We ran ωB97X-D3(BJ) on gaseous TaF5(OMe2) (name: (dimethyl ether)pentafluorotantalum) and found that its largest F-Ta-O angle is 179 degrees.